Relaxed structures from a DFT study of Rh(cod)Cp adsorbed on Rh(211) precovered with 11.2 H per nm²

They can include metastable forms and reference structures, such as a clean host or a free molecule. Learned potentials proposed many of the starting structures, and made any amorphous part.

A slab (C13H37Rh121), relaxed in rev-vdW-DF2 with the first 60 atoms held:
171
Lattice="13.4753 0 0 -2.6951 13.2031 0 0 0 27.5" pbc="T T F"
Rh 6.738 0 6
Rh -0.27 1.32 6
Rh 6.199 2.641 6
Rh -0.808 3.961 6
Rh 5.66 5.281 6
Rh -1.347 6.601 6
Rh 5.121 7.922 6
Rh -1.887 9.242 6
Rh 4.582 10.562 6
Rh -2.426 11.883 6
Rh 2.156 0.44 6.778
Rh 8.624 1.76 6.778
Rh 1.617 3.081 6.778
Rh 8.085 4.401 6.778
Rh 1.078 5.721 6.778
Rh 7.546 7.042 6.778
Rh 0.539 8.362 6.778
Rh 7.007 9.682 6.778
Rh 0 11.002 6.778
Rh 6.468 12.323 6.778
Rh 11.05 0.88 7.556
Rh 4.043 2.2 7.556
Rh 10.511 3.521 7.556
Rh 3.504 4.841 7.556
Rh 9.972 6.161 7.556
Rh 2.965 7.482 7.556
Rh 9.433 8.802 7.556
Rh 2.426 10.122 7.556
Rh 8.894 11.443 7.556
Rh 1.887 12.763 7.556
Rh 0 0 8.334
Rh 6.468 1.32 8.334
Rh -0.539 2.641 8.334
Rh 5.929 3.961 8.334
Rh -1.078 5.281 8.334
Rh 5.39 6.601 8.334
Rh -1.617 7.922 8.334
Rh 4.851 9.242 8.334
Rh -2.156 10.562 8.334
Rh 4.312 11.883 8.334
Rh 8.894 0.44 9.112
Rh 1.887 1.76 9.112
Rh 8.355 3.081 9.112
Rh 1.347 4.401 9.112
Rh 7.816 5.721 9.112
Rh 0.808 7.042 9.112
Rh 7.277 8.362 9.112
Rh 0.27 9.682 9.112
Rh 6.738 11.002 9.112
Rh -0.269 12.323 9.112
Rh 4.312 0.88 9.89
Rh 10.78 2.2 9.89
Rh 3.773 3.521 9.89
Rh 10.241 4.841 9.89
Rh 3.234 6.161 9.89
Rh 9.702 7.482 9.89
Rh 2.695 8.802 9.89
Rh 9.163 10.122 9.89
Rh 2.156 11.443 9.89
Rh 8.624 12.763 9.89
Rh 13.186 1.319 10.645
Rh 6.176 2.643 10.644
Rh 12.649 3.958 10.642
Rh 12.114 6.6 10.64
Rh 11.572 9.238 10.64
Rh 4.556 10.55 10.646
Rh 11.031 11.881 10.635
Rh 4.018 13.198 10.633
Rh 5.634 5.277 10.656
Rh 5.095 7.915 10.656
Rh 2.131 0.439 11.417
Rh 8.598 1.766 11.388
Rh 1.59 3.066 11.427
Rh 8.057 4.409 11.421
Rh 1.052 5.716 11.421
Rh 7.523 7.034 11.429
Rh 0.514 8.367 11.42
Rh 6.977 9.662 11.417
Rh -0.017 10.997 11.407
Rh 6.444 12.309 11.383
Rh 11.052 0.882 12.175
Rh 4.041 2.184 12.224
Rh 10.512 3.525 12.19
Rh 3.49 4.831 12.212
Rh 9.98 6.166 12.204
Rh 2.95 7.482 12.213
Rh 9.442 8.797 12.203
Rh 2.417 10.137 12.225
Rh 8.895 11.442 12.174
Rh 1.879 12.763 12.221
Rh 6.485 1.302 12.963
Rh 12.902 2.655 13.02
Rh -1.073 5.281 12.999
Rh 5.349 6.591 13.037
Rh -1.605 7.93 13.002
Rh -2.134 10.582 12.999
Rh 4.318 11.901 12.959
Rh 10.773 13.178 13.013
Rh 5.938 3.909 13.058
Rh 4.837 9.289 13.06
Rh 8.895 0.435 13.661
Rh 8.348 3.028 13.71
Rh 0.749 7.036 13.748
Rh 0.256 9.72 13.724
Rh 6.712 11.045 13.704
Rh -0.28 12.313 13.72
Rh 1.891 1.721 13.761
Rh 1.283 4.392 13.751
Rh 7.818 5.7 13.771
Rh 7.265 8.37 13.774
H 0.124 1.397 14.168
H 6.083 5.407 14.177
H 5.559 7.963 14.182
Rh 8.559 12.757 14.443
Rh 10.712 2.162 14.464
Rh 3.735 3.496 14.512
Rh 10.272 4.803 14.545
Rh 3.192 6.152 14.501
Rh 9.735 7.483 14.544
Rh 2.646 8.812 14.516
Rh 9.143 10.164 14.482
Rh 4.342 0.876 14.574
H 10.795 10.689 14.632
Rh 2.191 11.449 14.587
H 5.454 3.417 14.678
H 11.954 5.131 14.696
H 11.411 7.83 14.702
H 4.201 9.555 14.679
H 1.985 3.151 14.944
H 8.514 4.439 14.935
H 1.41 5.793 14.935
H 0.894 8.45 14.94
H 7.399 9.82 14.933
H 7.988 7.125 14.951
H 3.909 4.924 15.531
H 3.356 7.564 15.534
H 4.767 12.039 15.512
H 11.197 0.933 15.575
H 6.878 1.419 15.56
H 10.828 3.512 15.592
H 10.275 6.203 15.609
H 9.718 8.886 15.56
C 6.139 0.648 15.798
C 3.774 12.411 15.784
H -1.036 10.036 16.037
H 10.335 12.674 15.962
Rh 0.269 12.399 16.319
H 1.136 1.218 16.378
C 5.078 0.839 16.74
C 2.917 11.755 16.72
H 10.279 10.546 16.866
C -1.062 10.734 16.884
C 1.202 0.312 16.993
C 10.76 12.644 16.988
H 3.117 10.773 17.148
H 4.822 1.801 17.183
C 11.043 11.182 17.346
C 2.078 12.76 17.37
H 0.864 10.047 17.513
H 9.98 13.081 17.642
C 0.054 10.75 17.737
C 2.163 0.302 18.021
H 2.774 1.205 18.112
H 10.946 11.009 18.43
H 1.875 12.707 18.438
C -0.019 11.25 19.162
C -0.644 12.662 19.286
H 0.995 11.251 19.589
H -1.706 12.585 19.567
H -0.589 10.525 19.772
H -0.155 13.199 20.112

A slab (C13H37Rh121), relaxed in rev-vdW-DF2 with the first 60 atoms held:
171
Lattice="13.4753 0 0 -2.6951 13.2031 0 0 0 27.5" pbc="T T F"
Rh 6.738 0 6
Rh -0.27 1.32 6
Rh 6.199 2.641 6
Rh -0.808 3.961 6
Rh 5.66 5.281 6
Rh -1.347 6.601 6
Rh 5.121 7.922 6
Rh -1.887 9.242 6
Rh 4.582 10.562 6
Rh -2.426 11.883 6
Rh 2.156 0.44 6.778
Rh 8.624 1.76 6.778
Rh 1.617 3.081 6.778
Rh 8.085 4.401 6.778
Rh 1.078 5.721 6.778
Rh 7.546 7.042 6.778
Rh 0.539 8.362 6.778
Rh 7.007 9.682 6.778
Rh 0 11.002 6.778
Rh 6.468 12.323 6.778
Rh 11.05 0.88 7.556
Rh 4.043 2.2 7.556
Rh 10.511 3.521 7.556
Rh 3.504 4.841 7.556
Rh 9.972 6.161 7.556
Rh 2.965 7.482 7.556
Rh 9.433 8.802 7.556
Rh 2.426 10.122 7.556
Rh 8.894 11.443 7.556
Rh 1.887 12.763 7.556
Rh 0 0 8.334
Rh 6.468 1.32 8.334
Rh -0.539 2.641 8.334
Rh 5.929 3.961 8.334
Rh -1.078 5.281 8.334
Rh 5.39 6.601 8.334
Rh -1.617 7.922 8.334
Rh 4.851 9.242 8.334
Rh -2.156 10.562 8.334
Rh 4.312 11.883 8.334
Rh 8.894 0.44 9.112
Rh 1.887 1.76 9.112
Rh 8.355 3.081 9.112
Rh 1.347 4.401 9.112
Rh 7.816 5.721 9.112
Rh 0.808 7.042 9.112
Rh 7.277 8.362 9.112
Rh 0.27 9.682 9.112
Rh 6.738 11.002 9.112
Rh -0.269 12.323 9.112
Rh 4.312 0.88 9.89
Rh 10.78 2.2 9.89
Rh 3.773 3.521 9.89
Rh 10.241 4.841 9.89
Rh 3.234 6.161 9.89
Rh 9.702 7.482 9.89
Rh 2.695 8.802 9.89
Rh 9.163 10.122 9.89
Rh 2.156 11.443 9.89
Rh 8.624 12.763 9.89
Rh 13.194 1.314 10.639
Rh 6.185 2.638 10.638
Rh 5.642 5.282 10.644
Rh 5.112 7.922 10.647
Rh 4.573 10.556 10.637
Rh 11.03 11.88 10.641
Rh 4.023 13.199 10.646
Rh 12.646 3.962 10.66
Rh 12.109 6.586 10.664
Rh 11.573 9.237 10.661
Rh 2.133 0.439 11.413
Rh 8.596 1.749 11.413
Rh 1.597 3.072 11.404
Rh 8.06 4.402 11.416
Rh 1.03 5.717 11.418
Rh 7.521 7.041 11.424
Rh 0.506 8.354 11.417
Rh 6.993 9.671 11.423
Rh -0.028 10.993 11.406
Rh 6.433 12.311 11.424
Rh 11.037 0.87 12.177
Rh 4.042 2.205 12.205
Rh 10.513 3.513 12.169
Rh 3.514 4.832 12.201
Rh 9.974 6.191 12.198
Rh 2.949 7.498 12.193
Rh 9.442 8.798 12.221
Rh 2.429 10.111 12.187
Rh 8.881 11.427 12.188
Rh 1.876 12.755 12.182
Rh 6.424 1.33 13.005
Rh 12.914 2.641 13.002
Rh 5.932 3.961 12.985
Rh 5.375 6.59 13.016
Rh 11.849 7.938 13.039
Rh 4.837 9.258 13.018
Rh -2.144 10.559 13.041
Rh 4.285 11.851 13.01
Rh 10.769 13.158 13.02
Rh 12.383 5.244 13.215
H 2.068 6.033 13.272
Rh 8.278 3.061 13.734
Rh 1.334 4.365 13.736
Rh 6.693 10.987 13.74
Rh -0.268 12.291 13.703
Rh 8.836 0.428 13.781
Rh 1.865 1.744 13.775
Rh 7.754 5.713 13.755
Rh 7.286 8.354 13.781
Rh 0.231 9.698 13.754
Rh 0.68 7.065 13.891
H 7.122 0.093 14.196
H 0.134 1.412 14.181
H 5.537 8.014 14.193
H 10.168 11.761 14.34
Rh 10.74 2.198 14.427
Rh 10.143 4.783 14.402
Rh 4.316 0.84 14.486
Rh 3.311 6.186 14.543
Rh 2.702 8.831 14.498
Rh 2.126 11.428 14.467
Rh 8.584 12.787 14.457
Rh 3.828 3.512 14.56
Rh 9.783 7.421 14.558
Rh 9.213 10.198 14.582
H 5.497 3.891 14.691
H 2.542 0.519 14.921
H 8.963 1.842 14.936
H 8.288 4.433 14.922
H 7.944 7.091 14.935
H 7.393 9.754 14.898
H 6.804 12.385 14.941
H 2.092 3.134 14.963
H 0.968 8.582 14.966
H 11.575 1.034 15.421
C -0.671 5.15 15.419
Rh 11.557 9.166 15.48
H 2.984 10.255 15.475
H 2.36 12.824 15.516
H 4.476 2.234 15.558
H 0.014 4.305 15.609
H 3.835 4.894 15.628
H 3.393 7.621 15.566
C -0.196 6.51 15.736
H -0.48 11.453 15.797
C 11.433 5.002 15.95
H -2.38 12.78 15.992
C 10.94 6.352 16.255
H 0.73 6.572 16.329
C -1.362 7.268 16.312
C -1.255 11.062 16.482
H 11.202 4.154 16.613
C 9.247 10.42 16.71
H 9.296 8.321 16.817
H 8.161 10.343 16.89
C -2.267 12.11 16.857
H 10.161 6.435 17.017
C 9.966 9.173 17.015
H 0.179 9.615 17.113
H 9.114 12.524 17.135
H -1.142 7.585 17.339
C -0.846 9.974 17.258
C 9.806 11.684 17.323
H -1.802 12.734 17.647
C 10.596 8.992 18.404
H 9.8 11.539 18.422
H 10.698 7.913 18.59
C -1.511 9.669 18.585
H -1.616 10.617 19.14
H -0.854 9.033 19.197
H 9.874 9.353 19.159

A slab (C13H37Rh121), relaxed in rev-vdW-DF2 with the first 60 atoms held:
171
Lattice="13.4753 0 0 -2.6951 13.2031 0 0 0 27.5" pbc="T T F"
Rh 6.738 0 6
Rh -0.27 1.32 6
Rh 6.199 2.641 6
Rh -0.808 3.961 6
Rh 5.66 5.281 6
Rh -1.347 6.601 6
Rh 5.121 7.922 6
Rh -1.887 9.242 6
Rh 4.582 10.562 6
Rh -2.426 11.883 6
Rh 2.156 0.44 6.778
Rh 8.624 1.76 6.778
Rh 1.617 3.081 6.778
Rh 8.085 4.401 6.778
Rh 1.078 5.721 6.778
Rh 7.546 7.042 6.778
Rh 0.539 8.362 6.778
Rh 7.007 9.682 6.778
Rh 0 11.002 6.778
Rh 6.468 12.323 6.778
Rh 11.05 0.88 7.556
Rh 4.043 2.2 7.556
Rh 10.511 3.521 7.556
Rh 3.504 4.841 7.556
Rh 9.972 6.161 7.556
Rh 2.965 7.482 7.556
Rh 9.433 8.802 7.556
Rh 2.426 10.122 7.556
Rh 8.894 11.443 7.556
Rh 1.887 12.763 7.556
Rh 0 0 8.334
Rh 6.468 1.32 8.334
Rh -0.539 2.641 8.334
Rh 5.929 3.961 8.334
Rh -1.078 5.281 8.334
Rh 5.39 6.601 8.334
Rh -1.617 7.922 8.334
Rh 4.851 9.242 8.334
Rh -2.156 10.562 8.334
Rh 4.312 11.883 8.334
Rh 8.894 0.44 9.112
Rh 1.887 1.76 9.112
Rh 8.355 3.081 9.112
Rh 1.347 4.401 9.112
Rh 7.816 5.721 9.112
Rh 0.808 7.042 9.112
Rh 7.277 8.362 9.112
Rh 0.27 9.682 9.112
Rh 6.738 11.002 9.112
Rh -0.269 12.323 9.112
Rh 4.312 0.88 9.89
Rh 10.78 2.2 9.89
Rh 3.773 3.521 9.89
Rh 10.241 4.841 9.89
Rh 3.234 6.161 9.89
Rh 9.702 7.482 9.89
Rh 2.695 8.802 9.89
Rh 9.163 10.122 9.89
Rh 2.156 11.443 9.89
Rh 8.624 12.763 9.89
Rh 13.187 1.319 10.643
Rh 6.177 2.64 10.647
Rh 12.648 3.958 10.643
Rh 12.112 6.601 10.639
Rh 11.571 9.24 10.641
Rh 4.557 10.549 10.646
Rh 11.03 11.882 10.638
Rh 4.017 13.197 10.635
Rh 5.635 5.276 10.654
Rh 5.094 7.913 10.657
Rh 2.134 0.436 11.411
Rh 8.601 1.766 11.388
Rh 1.592 3.064 11.417
Rh 8.053 4.407 11.424
Rh 1.048 5.718 11.416
Rh 7.524 7.033 11.429
Rh 0.514 8.368 11.423
Rh 6.977 9.661 11.417
Rh -0.017 10.999 11.409
Rh 6.445 12.31 11.383
Rh 11.055 0.883 12.175
Rh 4.045 2.182 12.223
Rh 10.513 3.525 12.191
Rh 3.49 4.832 12.198
Rh 9.977 6.164 12.205
Rh 2.95 7.482 12.212
Rh 9.442 8.798 12.203
Rh 2.419 10.134 12.224
Rh 8.896 11.443 12.174
Rh 1.878 12.767 12.23
Rh 6.486 1.299 12.965
Rh 12.917 2.66 13.027
Rh -1.078 5.284 13.003
Rh 5.351 6.587 13.035
Rh -1.607 7.929 13.002
Rh -2.138 10.583 13.001
Rh 4.32 11.902 12.956
Rh 10.78 13.184 13.024
Rh 5.932 3.905 13.066
Rh 4.838 9.286 13.06
Rh 8.9 0.435 13.662
Rh 1.885 1.747 13.749
Rh 8.351 3.027 13.713
Rh 1.296 4.382 13.71
Rh 0.744 7.03 13.749
Rh 0.256 9.72 13.73
Rh 6.713 11.045 13.703
Rh -0.286 12.309 13.718
Rh 7.814 5.698 13.774
Rh 7.265 8.368 13.773
H 0.122 1.416 14.187
H 6.074 5.381 14.183
H 5.561 7.957 14.18
Rh 8.563 12.758 14.442
Rh 10.719 2.162 14.462
Rh 3.688 3.533 14.497
Rh 10.27 4.803 14.546
Rh 3.183 6.134 14.494
Rh 9.733 7.483 14.545
Rh 2.643 8.802 14.511
Rh 9.142 10.164 14.484
H 5.422 3.261 14.616
H 10.793 10.687 14.638
Rh 2.191 11.439 14.573
Rh 4.35 0.857 14.666
H 11.949 5.137 14.701
H 11.409 7.83 14.702
H 4.207 9.52 14.684
H 8.512 4.437 14.938
H 1.421 5.77 14.929
H 0.89 8.444 14.939
H 7.397 9.819 14.933
H 7.986 7.124 14.952
H 3.068 1.953 15.223
H 3.335 7.552 15.53
H 4.785 11.896 15.519
H 11.22 0.935 15.571
H 6.962 1.291 15.568
H 10.829 3.513 15.591
H 3.876 4.933 15.561
H 10.27 6.202 15.612
H 9.716 8.886 15.561
C 6.211 0.538 15.823
C 3.801 12.293 15.788
H 10.344 12.66 15.987
H -1.073 9.991 16.062
Rh 0.278 12.329 16.328
H 1.172 1.177 16.388
C 2.916 11.651 16.71
C 5.16 0.754 16.766
H 10.256 10.536 16.904
C -1.082 10.688 16.909
C 1.231 0.273 17.006
C 10.774 12.627 17.011
H 3.081 10.657 17.123
H 4.953 1.714 17.238
C 11.033 11.162 17.376
C 2.104 12.671 17.369
H 0.836 9.974 17.528
H 10.006 13.081 17.668
C 0.039 10.691 17.753
C 2.199 0.256 18.027
H 2.823 1.151 18.108
H 1.904 12.611 18.439
H 10.941 10.999 18.461
C -0.018 11.198 19.177
C -0.611 12.625 19.298
H 0.997 11.178 19.601
H -1.671 12.572 19.591
H -0.603 10.488 19.791
H -0.101 13.156 20.116

A slab (C13H37Rh121), relaxed in rev-vdW-DF2 with the first 60 atoms held:
171
Lattice="13.4753 0 0 -2.6951 13.2031 0 0 0 27.5" pbc="T T F"
Rh 6.738 0 6
Rh -0.27 1.32 6
Rh 6.199 2.641 6
Rh -0.808 3.961 6
Rh 5.66 5.281 6
Rh -1.347 6.601 6
Rh 5.121 7.922 6
Rh -1.887 9.242 6
Rh 4.582 10.562 6
Rh -2.426 11.883 6
Rh 2.156 0.44 6.778
Rh 8.624 1.76 6.778
Rh 1.617 3.081 6.778
Rh 8.085 4.401 6.778
Rh 1.078 5.721 6.778
Rh 7.546 7.042 6.778
Rh 0.539 8.362 6.778
Rh 7.007 9.682 6.778
Rh 0 11.002 6.778
Rh 6.468 12.323 6.778
Rh 11.05 0.88 7.556
Rh 4.043 2.2 7.556
Rh 10.511 3.521 7.556
Rh 3.504 4.841 7.556
Rh 9.972 6.161 7.556
Rh 2.965 7.482 7.556
Rh 9.433 8.802 7.556
Rh 2.426 10.122 7.556
Rh 8.894 11.443 7.556
Rh 1.887 12.763 7.556
Rh 0 0 8.334
Rh 6.468 1.32 8.334
Rh -0.539 2.641 8.334
Rh 5.929 3.961 8.334
Rh -1.078 5.281 8.334
Rh 5.39 6.601 8.334
Rh -1.617 7.922 8.334
Rh 4.851 9.242 8.334
Rh -2.156 10.562 8.334
Rh 4.312 11.883 8.334
Rh 8.894 0.44 9.112
Rh 1.887 1.76 9.112
Rh 8.355 3.081 9.112
Rh 1.347 4.401 9.112
Rh 7.816 5.721 9.112
Rh 0.808 7.042 9.112
Rh 7.277 8.362 9.112
Rh 0.27 9.682 9.112
Rh 6.738 11.002 9.112
Rh -0.269 12.323 9.112
Rh 4.312 0.88 9.89
Rh 10.78 2.2 9.89
Rh 3.773 3.521 9.89
Rh 10.241 4.841 9.89
Rh 3.234 6.161 9.89
Rh 9.702 7.482 9.89
Rh 2.695 8.802 9.89
Rh 9.163 10.122 9.89
Rh 2.156 11.443 9.89
Rh 8.624 12.763 9.89
Rh 13.193 1.318 10.646
Rh 6.185 2.639 10.644
Rh 12.651 3.96 10.648
Rh 5.646 5.28 10.643
Rh 12.112 6.597 10.648
Rh 5.108 7.92 10.647
Rh 11.575 9.241 10.642
Rh 4.565 10.562 10.65
Rh 11.036 11.882 10.642
Rh 4.027 13.201 10.65
Rh 2.128 0.434 11.416
Rh 8.594 1.756 11.418
Rh 1.587 3.075 11.416
Rh 8.054 4.395 11.412
Rh 1.057 5.715 11.408
Rh 7.518 7.034 11.419
Rh 0.51 8.356 11.413
Rh 6.977 9.677 11.417
Rh -0.031 10.998 11.407
Rh 6.446 12.318 11.411
Rh 11.052 0.882 12.186
Rh 4.044 2.199 12.182
Rh 10.512 3.521 12.189
Rh 3.507 4.842 12.181
Rh 9.973 6.159 12.188
Rh 2.967 7.485 12.188
Rh 9.434 8.801 12.181
Rh 2.427 10.122 12.191
Rh 8.897 11.444 12.182
Rh 1.889 12.762 12.188
Rh 6.43 1.325 13.033
Rh 12.902 2.63 13.024
Rh 5.912 3.957 12.997
Rh 12.366 5.274 13.021
Rh 5.359 6.585 13.031
Rh 11.82 7.926 13.023
Rh 4.816 9.232 13.026
Rh 11.302 10.559 12.996
Rh 4.282 11.878 13.02
Rh 10.748 13.186 13.032
Rh 0.23 9.679 13.739
Rh -0.307 12.315 13.744
Rh 8.88 0.441 13.773
Rh 1.878 1.755 13.773
Rh 8.315 3.077 13.751
Rh 1.336 4.398 13.771
Rh 7.779 5.71 13.751
Rh 0.798 7.037 13.767
Rh 7.268 8.357 13.774
Rh 6.724 11.002 13.772
H 0.562 2.862 14.447
H -0.527 8.123 14.431
H 5.953 9.464 14.448
H 5.405 12.107 14.449
H 1.082 0.221 14.46
Rh 4.279 0.884 14.469
H 7.55 1.541 14.459
Rh 10.749 2.186 14.469
Rh 3.752 3.518 14.459
Rh 10.221 4.834 14.478
H 0.017 5.507 14.451
Rh 3.202 6.151 14.465
H 6.476 6.824 14.459
Rh 9.672 7.482 14.463
Rh 2.661 8.787 14.482
Rh 9.142 10.122 14.457
Rh 2.138 11.442 14.477
Rh 8.588 12.756 14.466
H 0.371 11.077 14.931
H 8.449 4.477 14.962
H 10.51 6.278 15.445
H 11.516 0.974 15.488
H 4.533 2.301 15.476
H 11.028 3.617 15.463
H 3.975 4.936 15.482
H 3.47 7.577 15.47
H 9.926 8.899 15.461
H 2.97 10.231 15.451
H 9.325 11.533 15.501
H 2.392 12.875 15.468
H -1.405 8.355 16.498
H -2.141 10.621 16.625
H 1.254 8.707 16.715
H -0.672 12.415 17.065
C -0.842 9.014 17.17
C -1.274 10.359 17.244
H 0.66 11.312 17.355
C 0.531 8.512 17.545
H 0.478 7.415 17.636
H 8.76 9.563 17.648
C -0.381 11.524 17.646
H 9.815 7.081 17.654
C 9.794 7.759 18.506
C 9.233 9.08 18.502
H 1.605 10.049 18.67
C 1.055 9.115 18.862
Rh 11.448 9.253 18.948
C -0.48 11.839 19.148
H 1.782 8.421 19.311
H -1.314 12.539 19.31
H 0.433 12.361 19.499
C 10.307 7.491 19.805
C 9.4 9.64 19.799
C -0.073 9.368 19.852
C -0.744 10.609 19.988
H 10.782 6.57 20.131
H 9.069 10.623 20.12
C 10.114 8.675 20.594
H -0.089 8.703 20.722
H -1.196 10.818 20.965
H 10.39 8.793 21.639

A slab (C13H37Rh121), relaxed in rev-vdW-DF2 with the first 60 atoms held:
171
Lattice="13.4753 0 0 -2.6951 13.2031 0 0 0 30" pbc="T T F"
Rh 6.738 0 6
Rh -0.27 1.32 6
Rh 6.199 2.641 6
Rh -0.808 3.961 6
Rh 5.66 5.281 6
Rh -1.347 6.601 6
Rh 5.121 7.922 6
Rh -1.887 9.242 6
Rh 4.582 10.562 6
Rh -2.426 11.883 6
Rh 2.156 0.44 6.778
Rh 8.624 1.76 6.778
Rh 1.617 3.081 6.778
Rh 8.085 4.401 6.778
Rh 1.078 5.721 6.778
Rh 7.546 7.042 6.778
Rh 0.539 8.362 6.778
Rh 7.007 9.682 6.778
Rh 0 11.002 6.778
Rh 6.468 12.323 6.778
Rh 11.05 0.88 7.556
Rh 4.043 2.2 7.556
Rh 10.511 3.521 7.556
Rh 3.504 4.841 7.556
Rh 9.972 6.161 7.556
Rh 2.965 7.482 7.556
Rh 9.433 8.802 7.556
Rh 2.426 10.122 7.556
Rh 8.894 11.443 7.556
Rh 1.887 12.763 7.556
Rh 0 0 8.334
Rh 6.468 1.32 8.334
Rh -0.539 2.641 8.334
Rh 5.929 3.961 8.334
Rh -1.078 5.281 8.334
Rh 5.39 6.601 8.334
Rh -1.617 7.922 8.334
Rh 4.851 9.242 8.334
Rh -2.156 10.562 8.334
Rh 4.312 11.883 8.334
Rh 8.894 0.44 9.112
Rh 1.887 1.76 9.112
Rh 8.355 3.081 9.112
Rh 1.347 4.401 9.112
Rh 7.816 5.721 9.112
Rh 0.808 7.042 9.112
Rh 7.277 8.362 9.112
Rh 0.27 9.682 9.112
Rh 6.738 11.002 9.112
Rh -0.269 12.323 9.112
Rh 4.312 0.88 9.89
Rh 10.78 2.2 9.89
Rh 3.773 3.521 9.89
Rh 10.241 4.841 9.89
Rh 3.234 6.161 9.89
Rh 9.702 7.482 9.89
Rh 2.695 8.802 9.89
Rh 9.163 10.122 9.89
Rh 2.156 11.443 9.89
Rh 8.624 12.763 9.89
Rh 13.194 1.319 10.644
Rh 6.185 2.638 10.641
Rh 12.65 3.96 10.644
Rh 5.648 5.279 10.638
Rh 5.109 7.922 10.642
Rh 11.572 9.238 10.647
Rh 4.565 10.563 10.645
Rh 11.037 11.881 10.64
Rh 4.025 13.202 10.648
Rh 12.108 6.602 10.655
Rh 2.128 0.433 11.419
Rh 8.593 1.757 11.413
Rh 1.589 3.075 11.413
Rh 8.055 4.396 11.407
Rh 1.055 5.719 11.405
Rh 7.525 7.037 11.414
Rh 0.514 8.361 11.412
Rh 6.981 9.673 11.419
Rh -0.031 10.997 11.411
Rh 6.441 12.321 11.405
Rh 11.053 0.882 12.173
Rh 4.046 2.202 12.183
Rh 10.505 3.537 12.199
Rh 3.508 4.843 12.179
Rh 9.966 6.175 12.221
Rh 2.972 7.484 12.184
Rh 9.436 8.783 12.206
Rh 2.426 10.124 12.189
Rh 8.893 11.445 12.174
Rh 1.887 12.763 12.19
Rh 6.43 1.326 13.031
Rh 12.907 2.632 13.016
Rh 5.91 3.956 12.994
Rh 12.361 5.282 12.998
Rh 5.354 6.585 13.016
Rh 11.825 7.925 13.035
Rh 4.813 9.238 13.017
Rh 11.313 10.557 12.984
Rh 4.27 11.88 13.017
Rh 10.751 13.188 13.027
Rh 8.315 3.071 13.747
Rh 7.784 5.702 13.73
Rh 8.87 0.439 13.766
Rh 1.88 1.756 13.773
Rh 1.348 4.395 13.758
Rh 0.812 7.054 13.762
Rh 7.267 8.371 13.756
Rh 0.234 9.683 13.754
Rh 6.714 11.015 13.763
Rh -0.305 12.315 13.751
Rh 10.75 2.17 14.444
H 0.569 2.87 14.443
H 0.036 5.527 14.367
H 6.438 6.782 14.407
H 5.934 9.476 14.429
Rh 9.16 10.175 14.424
H 1.088 0.225 14.459
Rh 4.282 0.885 14.47
H 7.55 1.546 14.464
Rh 3.757 3.52 14.46
Rh 10.238 4.825 14.499
Rh 3.207 6.155 14.467
H -0.503 8.136 14.457
Rh 2.671 8.792 14.47
Rh 2.136 11.441 14.481
H 5.4 12.106 14.451
Rh 8.584 12.766 14.46
Rh 9.65 7.475 14.653
H 8.44 4.442 14.936
H 10.378 9.047 14.997
H 0.358 11.078 14.963
H 11.284 3.621 15.229
H 11.52 0.984 15.484
H 4.539 2.305 15.476
H 3.959 4.934 15.495
H 3.424 7.575 15.496
H 2.939 10.221 15.47
H 9.416 11.572 15.464
H 2.399 12.877 15.466
H 10.539 6.222 15.671
H 7.651 8.497 15.937
H -0.355 5.224 16.095
C 8.437 7.852 16.418
H 7.296 5.894 16.627
H -0.913 7.427 16.787
H 12.566 3.222 17.051
C 7.931 6.644 17.099
H 10.25 3.622 17.166
C -0.407 5.315 17.187
H 9.856 9.382 17.313
H 0.645 5.367 17.531
C -1.106 6.613 17.497
C 9.28 8.469 17.461
Rh 10.195 6.385 17.588
C 12.358 4.066 17.728
C 10.855 4.242 17.832
C 8.164 6.743 18.488
H -0.721 3.773 18.714
C 9.01 7.87 18.721
C 11.912 6.968 18.779
C 10.22 4.715 18.99
H 11.787 8.038 18.976
H 9.189 4.376 19.136
H 7.771 6.073 19.248
H 9.368 8.213 19.69
H -0.441 5.506 19.882
C 12.111 6.089 20.006
C 10.912 5.16 20.26
H 11.217 4.273 20.846
H 10.171 5.691 20.88
H -1.207 6.73 20.886
